crystal & space group & system & method & result & expt. \\
\hline
3R-tungsten diselenide & R3m, #160 & - & vdW-DF-cx & calculated band gap 0.93 eV & WSe2 (phase not stated): band gap = 1.2 eV (indirect, bulk, p-type) \\
Mn6AgZnC2 & P4/mmm, #123 & - & PET-OMat-S (machine-learned potential) & elastic constant C44 59.50 GPa; highest zone-centre vibration of the computed cell 658.3 cm⁻¹ & - \\
Hf2GeSiO8 & Cmmm & - & GGA-PBEsol & calculated band gap 1.58 eV & - \\
NiPdGeSi & Pm, #6 & 1:1 superlattice & DFT-LDA & calculated band gap 0.00 eV & - \\
molybdenum ditelluride & - & freestanding sheet, two monolayers in the same orientation, tellurium above tellurium & r2SCAN+rVV10 & electron affinity 3.88 eV & - \\
BiSbSe2Te & - & freestanding sheet & r2SCAN+D3(BJ) & lattice constant a 4.156 Å; mean distance to the nearest neighbour 2.896 Å; height between the outermost atoms 7.216 Å & - \\
HfTiWMoSi4 & Pmm2 & 1 + 1 superlattice & PET-MAD-S 1.6 (machine-learned potential) & bulk modulus 153 GPa & - \\
In2Al2P2BiSb & Pm, #6 & 1:1 superlattice & GGA-PBE & formation energy -0.09 eV/atom & - \\